DFT results

DFT (r2SCAN) run on La2BiCuS5 (Pnma) finished: splitting of the top two valence bands = 0.00 eV
DFT (r2SCAN) run on LaYO2(O2) (Cm) finished: splitting of the top two valence bands = 0.02 eV
DFT (r2SCAN) run on Ti2CoIrSb2 (Pm) finished: splitting of the top two valence bands = 0.00 eV
r2SCAN+rVV10 run on RbGeClF2 (P21/m) finished: splitting of the top two valence bands = 0.21 eV
r2SCAN+rVV10 run on Bi2Te2S (P21/m) finished: splitting of the top two valence bands = 0.04 eV
r2SCAN+rVV10 run on Rb2BaHg2Se4 (C2/m) finished: splitting of the top two valence bands = 0.00 eV
DFT (r2SCAN) run on Rb3Ca2F7 (I4/mmm) finished: splitting of the top two valence bands = 0.00 eV
DFT (r2SCAN) run on ZnS2O7 (P-1) finished: splitting of the top two valence bands = 0.11 eV
DFT (r2SCAN) run on TlLu(SeO4)2 (P-3m1) finished: splitting of the top two valence bands = 0.00 eV
DFT (r2SCAN) run on Sr6YRh(BO3)6 (R-3) finished: splitting of the top two valence bands = 0.00 eV
r2SCAN+rVV10 run on C7H6Br2N4Zn (P21/c) finished: splitting of the top two valence bands = 0.00 eV
DFT (r2SCAN) run on La2CuScS5 (Cmc21) finished: splitting of the top two valence bands = 0.19 eV
r2SCAN+rVV10 run on C4H4Cl4O3 (P21/c) finished: splitting of the top two valence bands = 0.00 eV
DFT (r2SCAN) run on CsNa2NbO4 (I-42m) finished: splitting of the top two valence bands = 0.00 eV
DFT (r2SCAN) run on Ba2CuF7 (C2/c) finished: splitting of the top two valence bands = 0.00 eV
r2SCAN+rVV10 run on anti-La2O3-type Mg3Sb2 finished: splitting of the top two valence bands = 0.32 eV
DFT (r2SCAN) run on Cs2CuAsO4 (P21/m) finished: splitting of the top two valence bands = 0.30 eV
DFT (r2SCAN) run on Ag2SO4 (Fd-3m) finished: splitting of the top two valence bands = 0.00 eV
DFT (r2SCAN) run on ZnScAlS4 (Imma) finished: splitting of the top two valence bands = 0.07 eV
r2SCAN+rVV10 run on CsRbTlCl3 (P21/m) finished: splitting of the top two valence bands = 0.00 eV
DFT (r2SCAN) run on BaPb3Ti4O12 (Pmm2) finished: splitting of the top two valence bands = 0.31 eV
r2SCAN+rVV10 run on Na3Er2TmTe6 (C2/m) finished: splitting of the top two valence bands = 0.00 eV
r2SCAN+rVV10 run on pseudocubic CdIn2Se4 finished: splitting of the top two valence bands = 0.00 eV
DFT (r2SCAN) run on PrMoO4Br (P-1) finished: splitting of the top two valence bands = 0.49 eV